Relaxed structures from a DFT study of interstitial O near the interface of Al2O3 on Ge(001)

They can include metastable forms and reference structures, such as a clean host or a free molecule. Learned potentials proposed many of the starting structures, and made any amorphous part.

A periodic cell (Al52Ge96H4O91, charge -2), relaxed in r2SCAN:
243
Lattice="11.3521 0 0 0 11.3521 0 0.9681 0.4424 29.8057" pbc="T T T"
O 8.472 8.701 0.046
Ge 5.066 10.552 0.286
Ge 2.061 2.049 0.411
Ge 4.395 4.208 0.439
Ge 7.474 1.377 0.652
Ge 10.527 4.802 0.718
Ge 1.017 6.461 0.782
Ge 7.395 7.397 0.807
Ge 9.834 9.638 0.878
Ge 3.506 0.536 1.639
Ge 5.943 2.879 1.879
Ge 0.262 2.971 1.901
Ge 3.044 5.696 1.916
Ge 5.773 8.79 1.934
O 1.98 10.958 1.96
Ge 8.756 5.765 2.067
Ge 0.086 8.304 2.088
Ge 8.74 11.364 2.171
Ge 4.409 7.232 3.294
Ge 1.437 9.908 3.34
Ge 10.232 1.503 3.377
Ge 1.713 4.266 3.439
Ge 7.263 4.341 3.351
Ge 4.607 1.564 3.5
Ge 7.282 9.958 3.52
Ge 10.055 7.1 3.633
Ge 5.878 5.826 4.742
Ge 3.045 8.653 4.742
Ge 0.234 0.088 4.832
Ge 8.764 2.948 4.752
Ge 5.941 0.088 4.901
Ge 3.099 2.901 4.89
Ge 0.266 5.695 4.867
Ge 8.697 8.591 4.969
Ge 4.501 4.397 6.235
Ge 1.65 7.216 6.226
Ge 4.463 10.018 6.237
Ge 1.669 1.464 6.279
Ge 7.372 1.54 6.26
Ge 10.166 4.309 6.254
Ge 7.27 7.15 6.304
Ge 10.151 10.058 6.29
Ge 8.764 0.132 7.712
Ge 0.248 2.923 7.654
Ge 5.934 2.978 7.653
Ge 3.082 5.806 7.657
Ge 8.772 5.759 7.657
Ge 5.888 8.633 7.67
Ge 11.582 8.618 7.67
Ge 3.104 11.435 7.681
Ge 4.517 1.531 9.088
Ge 10.2 1.54 9.12
Ge 1.658 4.362 9.077
Ge 7.375 4.354 9.092
Ge 4.487 7.22 9.093
Ge 10.165 7.188 9.106
Ge 1.667 10.031 9.08
Ge 7.319 10.048 9.102
Ge 5.971 0.166 10.534
Ge 3.065 2.93 10.496
Ge 8.779 2.951 10.535
Ge 5.963 5.817 10.452
Ge 11.632 5.801 10.519
Ge 3.064 8.625 10.504
Ge 8.76 8.641 10.511
Ge 11.647 11.481 10.493
Ge 4.534 4.383 11.808
Ge 10.233 4.345 11.944
Ge 7.328 7.213 11.943
Ge 4.477 10.081 11.872
Ge 10.204 10.099 11.877
Ge 1.661 1.518 12.004
Ge 7.402 1.551 12.018
Ge 1.663 7.244 11.976
Ge 3.175 5.784 13.239
Ge 5.93 3.064 13.295
Ge 8.816 5.793 13.312
Ge 5.861 8.68 13.293
Ge 11.629 8.783 13.331
Ge 3.122 11.442 13.4
Ge 8.949 11.522 13.396
Ge 11.536 2.871 13.463
Ge 1.807 4.321 14.633
Ge 7.349 10.107 14.592
Ge 4.65 1.514 14.717
Ge 4.477 7.205 14.748
Ge 10.19 7.324 14.662
Ge 7.451 4.332 14.771
Ge 1.612 10.166 14.927
Ge 10.141 1.58 15.163
Ge 11.767 5.902 15.809
Ge 6.463 0.529 15.962
Ge 6.292 6.091 15.975
Ge 8.579 8.611 16.012
Ge 3.147 2.844 16.108
Ge 2.785 8.379 16.131
Ge 7.999 2.477 16.356
Ge 0.632 0.476 16.599
O 7.488 7.277 16.689
O 1.489 7.082 16.822
H 11.049 5.213 16.987
O 1.83 1.972 17.139
H 5.939 11.509 17.337
O 6.418 3.161 17.387
O 9.121 9.523 17.379
O 3.588 9.121 17.469
O 3.632 3.614 17.646
O 5.806 5.876 17.716
O 8.742 2.332 18.075
O 11.747 11.026 18.12
O 6.492 9.182 18.206
Al 5.285 4.251 18.385
Al 6.624 7.37 18.525
Al 1.874 3.183 18.573
Al 1.003 6.771 18.572
Al 4.794 9.187 18.681
O 1.714 5.113 18.817
Al 7.077 2.432 18.97
O 11.438 3.081 19
Al 8.363 9.39 18.976
O 5.792 1.313 19.242
O 1.283 8.325 19.216
O 10.764 6.217 19.331
O 8.156 7.596 19.39
Al 11.719 9.789 19.388
Al 9.893 2.232 19.536
O 5.08 7.694 19.577
O 6.647 3.975 19.739
O 4.396 4.789 19.831
O 10.079 9.181 19.837
O 4.468 10.41 19.919
Al 11.217 4.594 20.042
O 7.725 10.671 20.044
O 2.516 3.035 20.233
Al 6.039 11.307 20.206
Al 2.738 4.949 20.335
Al 9.8 7.451 20.316
O 8.126 1.895 20.353
O 10.283 0.708 20.565
O 9.789 3.749 20.7
O 1.374 10.701 20.714
Al 5.645 4.43 21.132
O 2.987 6.59 21.099
Al 3.114 10.489 21.085
Al 8.565 0.323 21.343
O 1.081 4.988 21.287
Al 4.559 7.514 21.271
Al 8.421 3.123 21.609
Al 11.636 0.446 21.663
O 5.673 6.127 21.702
O 11.184 7.4 21.718
O 8.793 6.979 21.805
Al 2.744 2.403 21.872
Al 1.417 6.639 21.92
O 3.467 0.665 22.014
O 3.529 9.01 22.006
O 6.278 11.52 21.988
O 4.59 3.3 22.065
O 6.262 8.514 22.094
O 0.987 1.899 22.332
O 7.278 4.212 22.345
Al 7.093 6.979 22.271
O 8.822 1.67 22.581
O 8.517 10.342 22.669
Al 10.05 7.111 23.044
Al 4.924 0.604 23.058
Al 6.775 9.873 23.094
O 11.281 10.901 23.17
O 2.595 3.254 23.503
O 1.724 6.718 23.588
Al 4.316 3.455 23.813
Al 3.857 9.084 23.766
O 7.415 6.435 23.939
O 5.128 10.381 23.864
Al 9.766 10.253 23.973
Al 0.919 2.682 24.062
Al 7.123 4.583 24.099
O 10.382 5.779 24.205
O 10.01 8.46 24.171
O 4.842 1.824 24.315
Al 8.871 1.825 24.294
O 4.452 7.595 24.336
O 10.3 2.883 24.429
O 5.316 4.773 24.518
O 7.381 2.756 24.575
O 2.596 10.03 24.649
Al 1.053 10.923 24.583
Al 12.125 5.924 24.706
O 7.155 9.109 24.812
O 9.031 11.558 25.007
O 1.324 1.237 25.086
O 0.866 4.24 25.166
Al 9.939 4.395 25.376
Al 4.899 6.349 25.405
Al 7.654 7.459 25.36
O 11.226 10.064 25.598
O 8.163 4.709 25.669
Al 10.714 8.265 25.937
Al 5.184 1.457 26.057
O 11.996 6.982 26.117
Al 6.432 9.962 26.244
O 6.588 11.72 26.18
Al 7.315 3.233 26.332
O 6.341 6.861 26.435
O 9.052 7.627 26.4
Al 3.242 10.15 26.391
O 3.734 0.574 26.47
O 2.746 3.097 26.643
O 3.745 5.898 26.667
Al 2.139 1.43 26.84
O 5.67 2.966 26.812
Al 8.402 11.66 26.758
O 8.52 2.133 26.916
Al 0.896 3.829 26.941
O 2.749 8.493 26.931
O 4.888 9.557 26.896
O 10.441 4.047 27.033
Al 2.102 6.845 27.247
O 7.923 9.937 27.303
O 1.702 10.96 27.269
O 11.931 2.173 27.513
Al 11.284 10.554 27.472
Al 3.425 4.386 27.558
O 9.998 11.727 27.596
O 10.714 8.889 27.659
Al 10.141 2.266 27.778
O 1.742 5.106 27.818
Al 8.981 8.645 27.955
Al 6.394 6.773 28.24
Al 3.868 8.564 28.4
H 5.622 10.467 28.746
O 2.615 1.36 28.925
O 6.29 5.142 28.853
O 7.973 7.427 28.857
O 2.472 7.341 28.954
O 5.208 7.697 29.019
H 10.933 4.974 29.141
Al 2.156 11.028 29.085
O 3.913 3.854 29.256
O 11.784 10.736 29.344
O 9.614 2.596 29.438
O 3.38 9.919 29.365
O 7.414 0.674 29.535

A periodic cell (Al52Ge96H4O91, charge -1, net moment 1 μB), relaxed in r2SCAN:
243
Lattice="11.3521 0 0 0 11.3521 0 0.9681 0.4424 29.8057" pbc="T T T"
O 8.494 8.723 0.061
Ge 5.077 10.563 0.289
Ge 2.083 2.062 0.416
Ge 4.413 4.232 0.446
Ge 7.491 1.393 0.653
Ge 10.544 4.816 0.717
Ge 1.031 6.479 0.782
Ge 7.42 7.42 0.81
Ge 9.856 9.663 0.88
Ge 3.518 0.541 1.648
Ge 5.955 2.89 1.886
Ge 0.28 2.986 1.901
Ge 3.053 5.713 1.923
Ge 5.787 8.8 1.936
O 1.996 10.973 1.985
Ge 8.77 5.776 2.067
Ge 0.099 8.32 2.095
Ge 8.754 11.383 2.178
Ge 4.426 7.244 3.297
Ge 10.25 1.522 3.378
Ge 1.726 4.281 3.442
Ge 7.277 4.355 3.351
Ge 1.452 9.919 3.354
Ge 4.622 1.575 3.506
Ge 7.295 9.973 3.52
Ge 10.067 7.112 3.634
Ge 5.884 5.83 4.749
Ge 0.238 0.097 4.845
Ge 8.767 2.952 4.761
Ge 3.055 8.652 4.755
Ge 5.951 0.093 4.905
Ge 3.108 2.909 4.891
Ge 0.272 5.702 4.869
Ge 8.706 8.601 4.967
Ge 4.507 4.401 6.237
Ge 1.655 7.219 6.231
Ge 4.475 10.025 6.241
Ge 1.68 1.477 6.284
Ge 7.378 1.544 6.265
Ge 10.173 4.319 6.256
Ge 7.281 7.16 6.303
Ge 10.156 10.064 6.294
Ge 8.768 0.133 7.716
Ge 11.599 2.924 7.665
Ge 5.938 2.979 7.655
Ge 3.084 5.806 7.659
Ge 8.771 5.761 7.663
Ge 5.892 8.631 7.677
Ge 11.585 8.621 7.671
Ge 3.107 11.435 7.688
Ge 4.524 1.532 9.091
Ge 10.201 1.538 9.123
Ge 1.661 4.368 9.081
Ge 7.375 4.355 9.093
Ge 4.49 7.218 9.093
Ge 10.168 7.193 9.107
Ge 1.667 10.032 9.081
Ge 7.325 10.049 9.104
Ge 5.969 0.157 10.54
Ge 3.063 2.925 10.499
Ge 8.777 2.949 10.534
Ge 5.959 5.812 10.453
Ge 11.625 5.798 10.527
Ge 3.065 8.624 10.499
Ge 8.756 8.635 10.519
Ge 11.645 11.476 10.496
Ge 4.532 4.38 11.809
Ge 10.227 4.338 11.944
Ge 7.323 7.205 11.945
Ge 4.475 10.073 11.871
Ge 10.201 10.097 11.88
Ge 1.66 1.512 12.001
Ge 7.405 1.549 12.015
Ge 1.666 7.25 11.972
Ge 3.164 5.776 13.242
Ge 5.92 3.049 13.296
Ge 8.808 5.781 13.313
Ge 5.853 8.67 13.294
Ge 11.615 8.769 13.34
Ge 3.118 11.432 13.395
Ge 8.938 11.512 13.404
Ge 11.534 2.863 13.457
Ge 1.795 4.313 14.632
Ge 7.34 10.093 14.595
Ge 4.642 1.498 14.717
Ge 4.465 7.201 14.747
Ge 10.181 7.308 14.669
Ge 7.44 4.323 14.769
Ge 1.615 10.157 14.921
Ge 10.122 1.599 15.153
Ge 11.756 5.887 15.817
Ge 6.45 0.509 15.968
Ge 6.268 6.072 15.977
Ge 8.561 8.59 16.015
Ge 3.122 2.815 16.1
Ge 2.773 8.367 16.138
Ge 7.96 2.474 16.363
Ge 0.593 0.458 16.581
O 7.471 7.255 16.677
O 1.481 7.069 16.819
H 11.038 5.196 16.992
O 1.794 1.94 17.111
O 6.398 3.148 17.378
O 9.11 9.509 17.371
H 5.93 11.513 17.35
O 3.584 9.12 17.461
O 3.606 3.578 17.64
O 5.785 5.861 17.713
O 8.723 2.327 18.063
O 11.725 11.014 18.102
O 6.483 9.167 18.195
Al 5.265 4.235 18.386
Al 6.609 7.357 18.53
Al 1.856 3.164 18.568
Al 0.996 6.764 18.577
Al 4.787 9.18 18.679
O 1.702 5.101 18.808
Al 7.064 2.422 18.973
O 11.424 3.071 18.987
Al 8.355 9.379 18.975
O 5.784 1.296 19.229
O 1.278 8.325 19.2
O 10.757 6.211 19.327
O 8.147 7.584 19.383
Al 11.708 9.784 19.384
Al 9.88 2.225 19.533
O 5.069 7.686 19.573
O 6.628 3.965 19.729
O 4.38 4.779 19.825
O 10.07 9.171 19.829
O 4.461 10.402 19.916
Al 11.207 4.586 20.036
O 7.716 10.663 20.038
O 2.503 3.021 20.225
Al 6.031 11.298 20.206
O 8.117 1.891 20.348
Al 2.724 4.937 20.33
Al 9.792 7.443 20.316
O 10.274 0.701 20.557
O 9.779 3.743 20.689
O 1.366 10.699 20.702
Al 5.635 4.427 21.129
O 2.975 6.583 21.087
Al 3.106 10.483 21.083
Al 8.554 0.317 21.342
O 1.071 4.98 21.281
Al 4.545 7.507 21.268
Al 8.416 3.119 21.607
Al 11.628 0.443 21.657
O 5.665 6.125 21.695
O 11.179 7.394 21.712
O 8.787 6.977 21.805
Al 2.736 2.396 21.869
Al 1.409 6.63 21.918
O 3.461 0.659 22.012
O 3.523 9.004 22.003
O 6.275 11.521 21.984
O 4.581 3.297 22.059
O 6.257 8.513 22.093
O 0.98 1.896 22.327
O 7.27 4.209 22.341
Al 7.085 6.977 22.271
O 8.82 1.668 22.576
O 8.512 10.34 22.668
Al 10.047 7.111 23.044
Al 4.921 0.604 23.056
Al 6.771 9.869 23.095
O 11.279 10.897 23.165
O 2.589 3.252 23.498
O 1.725 6.715 23.583
Al 4.31 3.457 23.808
Al 3.857 9.081 23.762
O 7.409 6.436 23.94
O 5.127 10.381 23.862
Al 9.764 10.252 23.969
Al 0.913 2.685 24.057
Al 7.122 4.581 24.098
O 10.384 5.782 24.209
O 10.011 8.461 24.171
O 4.843 1.827 24.311
Al 8.874 1.826 24.288
O 4.454 7.598 24.341
O 10.301 2.885 24.427
O 5.314 4.772 24.516
O 7.385 2.756 24.577
O 2.598 10.031 24.646
Al 1.054 10.921 24.575
Al 12.129 5.926 24.707
O 7.157 9.112 24.816
O 9.036 11.562 25.005
O 1.325 1.237 25.079
O 0.87 4.242 25.168
Al 9.943 4.398 25.378
Al 4.907 6.35 25.406
Al 7.66 7.461 25.36
O 11.234 10.064 25.599
O 8.166 4.712 25.669
Al 10.723 8.267 25.937
Al 5.189 1.466 26.053
O 12.007 6.985 26.12
Al 6.437 9.969 26.246
O 6.593 11.727 26.18
Al 7.32 3.237 26.334
O 6.348 6.867 26.441
O 9.057 7.634 26.403
Al 3.25 10.155 26.384
O 3.739 0.579 26.465
O 2.758 3.101 26.641
O 3.758 5.903 26.674
Al 2.142 1.435 26.817
O 5.673 2.975 26.814
Al 8.409 11.668 26.755
O 8.523 2.139 26.927
Al 0.905 3.836 26.942
O 2.759 8.5 26.936
O 4.895 9.568 26.912
O 10.449 4.051 27.036
Al 2.116 6.849 27.248
O 7.928 9.947 27.308
O 1.711 10.969 27.268
O 11.943 2.177 27.511
Al 11.293 10.56 27.467
Al 3.441 4.386 27.557
O 10.006 11.733 27.595
O 10.722 8.895 27.663
Al 10.152 2.271 27.775
O 1.757 5.107 27.825
Al 8.989 8.656 27.948
Al 6.406 6.788 28.245
Al 3.883 8.579 28.4
H 5.628 10.481 28.748
O 2.63 1.373 28.942
O 6.319 5.159 28.869
O 7.988 7.447 28.87
O 2.484 7.351 28.957
O 5.218 7.706 29.031
H 10.948 4.99 29.141
Al 2.17 11.04 29.074
O 3.938 3.868 29.269
O 11.798 10.75 29.345
O 9.636 2.604 29.443
O 3.387 9.927 29.378
O 7.424 0.69 29.55

A periodic cell (Al52Ge96H4O91), relaxed in r2SCAN:
243
Lattice="11.3521 0 0 0 11.3521 0 0.9681 0.4424 29.8057" pbc="T T T"
O 8.55 8.708 0.081
Ge 5.082 10.768 0.213
Ge 2.058 1.941 0.537
Ge 4.388 4.212 0.496
Ge 7.516 1.503 0.63
Ge 10.589 4.873 0.707
Ge 1.079 6.524 0.809
Ge 7.474 7.383 0.797
Ge 9.898 9.688 0.87
Ge 6.015 9.076 1.69
Ge 3.386 0.282 1.863
Ge 5.99 2.945 1.926
Ge 0.258 3.014 1.897
Ge 3.008 5.635 1.989
Ge 8.786 0.09 2.13
Ge 8.857 5.827 2.112
Ge 0.255 8.458 2.078
O 4.517 8.541 2.444
Ge 1.773 10.097 3.227
Ge 10.258 1.558 3.372
Ge 7.328 4.418 3.387
Ge 4.625 1.587 3.483
Ge 1.688 4.241 3.485
Ge 4.195 7.13 3.503
Ge 7.372 10.055 3.504
Ge 10.186 7.226 3.622
Ge 0.344 0.13 4.754
Ge 8.768 2.961 4.79
Ge 5.93 5.873 4.789
Ge 5.951 0.107 4.89
Ge 3.142 2.923 4.905
Ge 0.279 5.724 4.891
Ge 2.933 8.646 4.91
Ge 8.758 8.655 4.95
Ge 4.527 4.435 6.249
Ge 4.489 10.028 6.247
Ge 10.226 10.113 6.25
Ge 1.708 1.505 6.288
Ge 7.37 1.549 6.272
Ge 10.178 4.343 6.269
Ge 1.581 7.214 6.348
Ge 7.333 7.219 6.309
Ge 8.807 0.156 7.69
Ge 0.258 2.942 7.677
Ge 5.936 2.988 7.668
Ge 3.094 5.819 7.69
Ge 8.776 5.781 7.683
Ge 11.538 8.649 7.729
Ge 5.914 8.653 7.693
Ge 3.116 11.442 7.697
Ge 4.527 1.543 9.103
Ge 10.212 1.554 9.127
Ge 1.674 4.38 9.102
Ge 7.373 4.369 9.098
Ge 4.509 7.235 9.103
Ge 1.671 10.046 9.092
Ge 7.36 10.073 9.099
Ge 10.145 7.211 9.152
Ge 5.98 0.162 10.541
Ge 3.062 2.925 10.52
Ge 8.779 2.96 10.533
Ge 5.96 5.818 10.468
Ge 11.62 5.806 10.547
Ge 3.072 8.636 10.501
Ge 11.646 11.485 10.505
Ge 8.735 8.643 10.557
Ge 4.534 4.385 11.82
Ge 4.485 10.076 11.872
Ge 10.202 10.106 11.891
Ge 1.657 1.512 12.012
Ge 7.412 1.559 12.015
Ge 10.223 4.34 11.953
Ge 7.309 7.205 11.971
Ge 1.675 7.264 11.975
Ge 5.914 3.04 13.306
Ge 3.152 5.772 13.255
Ge 8.802 5.776 13.326
Ge 5.836 8.667 13.312
Ge 11.603 8.761 13.355
Ge 3.119 11.428 13.395
Ge 8.925 11.51 13.419
Ge 11.528 2.861 13.462
Ge 1.782 4.308 14.64
Ge 7.33 10.085 14.607
Ge 4.636 1.487 14.722
Ge 10.174 7.299 14.684
Ge 7.432 4.317 14.776
Ge 4.45 7.2 14.757
Ge 1.624 10.149 14.92
Ge 10.107 1.619 15.155
Ge 11.746 5.876 15.833
Ge 6.433 0.492 15.985
Ge 6.245 6.056 15.984
Ge 8.544 8.575 16.025
Ge 3.098 2.79 16.096
Ge 2.761 8.358 16.156
Ge 7.922 2.469 16.375
Ge 0.559 0.437 16.568
O 7.454 7.235 16.67
O 1.477 7.058 16.825
H 11.027 5.187 17.006
O 1.764 1.905 17.085
O 6.373 3.132 17.376
O 9.099 9.498 17.372
H 5.918 11.525 17.377
O 3.579 9.122 17.463
O 3.579 3.545 17.639
O 5.766 5.846 17.715
O 8.702 2.32 18.059
O 11.709 10.995 18.086
O 6.476 9.153 18.19
Al 5.247 4.219 18.392
Al 6.599 7.345 18.538
Al 1.842 3.142 18.568
Al 0.991 6.754 18.589
Al 4.783 9.174 18.683
O 1.688 5.084 18.808
Al 7.051 2.41 18.983
O 11.412 3.054 18.977
Al 8.35 9.367 18.983
O 5.777 1.277 19.226
O 1.276 8.321 19.193
O 10.751 6.201 19.327
O 8.139 7.571 19.384
Al 11.702 9.775 19.384
Al 9.869 2.214 19.534
O 5.061 7.675 19.57
O 6.613 3.957 19.722
O 4.367 4.766 19.826
O 10.064 9.159 19.827
O 4.458 10.39 19.923
Al 11.203 4.574 20.033
O 7.71 10.651 20.044
O 2.496 3.003 20.22
Al 6.025 11.287 20.218
Al 2.711 4.92 20.331
Al 9.787 7.431 20.321
O 8.109 1.884 20.353
O 10.265 0.69 20.551
O 9.773 3.732 20.683
O 1.362 10.694 20.694
Al 5.631 4.42 21.131
O 2.963 6.57 21.079
Al 3.1 10.47 21.088
O 1.064 4.965 21.283
Al 4.532 7.492 21.262
Al 8.547 11.66 21.352
Al 11.622 0.44 21.65
Al 8.417 3.112 21.614
O 5.66 6.12 21.694
O 11.176 7.382 21.708
O 8.785 6.97 21.812
Al 2.734 2.382 21.866
Al 1.404 6.617 21.92
O 3.456 0.645 22.017
O 3.519 8.985 22.003
O 6.275 11.519 21.992
O 4.585 3.282 22.058
O 6.253 8.508 22.106
O 0.973 1.895 22.316
O 7.271 4.208 22.336
Al 7.081 6.972 22.274
O 8.828 1.663 22.581
O 8.509 10.334 22.679
Al 10.052 7.104 23.048
Al 4.917 0.597 23.063
Al 6.77 9.862 23.111
O 11.277 10.89 23.155
O 2.59 3.248 23.486
O 1.727 6.719 23.582
Al 4.31 3.452 23.806
Al 3.86 9.06 23.76
O 7.403 6.435 23.945
O 5.12 10.371 23.866
Al 0.91 2.694 24.042
Al 9.767 10.249 23.976
Al 7.122 4.58 24.095
O 10.401 5.787 24.226
O 10.024 8.456 24.17
O 4.84 1.822 24.318
Al 8.88 1.831 24.295
O 10.309 2.897 24.428
O 4.447 7.59 24.383
O 5.316 4.766 24.52
O 7.384 2.758 24.574
O 2.595 10.008 24.642
Al 1.057 10.911 24.556
Al 12.15 5.926 24.721
O 7.155 9.114 24.837
O 1.337 1.232 25.043
O 9.038 11.564 25.01
O 0.903 4.24 25.171
Al 9.947 4.407 25.386
Al 4.916 6.333 25.432
Al 7.658 7.458 25.366
O 11.226 10.069 25.585
O 8.168 4.715 25.669
Al 10.743 8.253 25.932
Al 5.188 1.469 26.061
O 12.044 6.977 26.143
O 6.596 11.732 26.195
Al 7.319 3.241 26.329
Al 6.441 9.97 26.272
O 9.067 7.634 26.394
Al 3.254 10.138 26.366
O 3.737 0.573 26.465
O 6.358 6.867 26.462
Al 2.138 1.438 26.749
O 2.788 3.092 26.654
O 3.79 5.872 26.72
O 5.671 2.982 26.824
Al 8.408 11.683 26.755
O 8.543 2.159 26.905
Al 0.938 3.844 26.946
O 4.892 9.592 26.936
O 10.478 4.072 27.038
O 2.768 8.507 26.987
O 1.701 10.971 27.221
Al 2.173 6.827 27.279
O 7.929 9.953 27.343
Al 11.274 10.569 27.437
O 11.954 2.17 27.468
Al 3.492 4.337 27.617
O 9.997 11.747 27.603
O 10.729 8.899 27.651
Al 10.169 2.293 27.755
O 1.799 5.081 27.874
Al 9.002 8.644 27.934
Al 6.412 6.815 28.268
Al 3.92 8.618 28.443
H 5.469 10.806 28.689
O 6.202 5.192 28.882
O 8.05 7.396 28.865
O 2.601 1.359 28.994
O 2.618 7.296 28.99
Al 2.149 11.032 28.988
H 10.956 5.066 29.144
O 5.325 7.845 29.058
O 11.789 10.766 29.304
O 9.688 2.671 29.427
O 3.96 3.747 29.376
O 3.331 9.933 29.445
O 7.317 1.007 29.459
